{"formula": "the gas-phase reaction AuMe3(PMe3) → AuMe2(PMe3) + Me", "xc": "r2SCAN-D4//PBE0-D3(BJ)", "remark": "not checked against measurements", "bond dissociation enthalpy at 298 K [kJ/mol]": 223.7}
{"formula": "amorphous Si₂N₂O surface with 1.7 NH₂/nm², 3.4 OH/nm² and 3.4 NH/nm²", "case": "etch step (*NH)2(*O)SiF + HF(g) + H2O(g) → (*NH)2SiF2 + *OH + H2O(g) (HF breaking the Si-O back bond, with H2O as the proton's relay), starting coordination of the Si site: 1 F at 1.59 Å + 1 O at 1.64 Å + 2 N at 1.69, 1.71 Å, scissile bond 1.64 Å, A_cell = 1.18 nm²", "xc": "r2SCAN+rVV10", "remark": "one patch of a glass that a learned potential made; one site of one small amorphous model; the surface is metastable, as it has a lower form", "calculated gap of the thin slab with its surface states (before the step) [eV]": 4.44, "calculated gap of the thin slab with its surface states (at the transition state) [eV]": 4.21}
{"formula": "thermal ALD of RuSi on Ru/Si-terminated CsCl-type RuSi(110) from Ru(dmbd)(CO)3, then SiH3N(CH3)2", "case": "doses: 10 Pa for 2 s then 100 Pa for 10 s, with 5 s purges, dmbd: 2,3-dimethylbutadiene", "xc": "a mean-field microkinetic model on rev-vdW-DF2 (worse than guessing on published processes)", "remark": "this model missed its lab check; growth from the precursor alone may be false; the model has no sink for the precursor's carbon, so any that stays limits growth; self-limited growth, off the film's composition, with solid C favoured", "net Ru growth per cycle (400 °C) [atoms/nm²]": 0.80, "net Si growth per cycle (400 °C) [atoms/nm²]": 1.2}
{"formula": "bare TiN(100) versus amorphous Si3N4 with 4.3 NH2 and 4.3 NH per nm²", "case": "initial uptake of tricarbonyl(2,3-dimethylbutadiene)ruthenium after the inhibitor trimethoxy(propyl)silane (100 Pa; a layer with a one-molecule gap in each cell wherever it stays), precursor at 10 Pa", "xc": "transition-state theory on optB88-vdW//r2SCAN+rVV10 (no better than guessing on published processes)", "remark": "r2SCAN+rVV10 missed its lab check on sticking probabilities; first steps on ideal surfaces, not a film's selectivity; one patch of a glass that a learned potential made; the slab has a lower form; this approach missed its lab check on selectivity", "log10 of the uptake rate on TiN(100) over that on Si3N4 (250 °C)": 12.3, "log10 of the uptake rate on TiN(100) over that on Si3N4 (350 °C)": 10.6}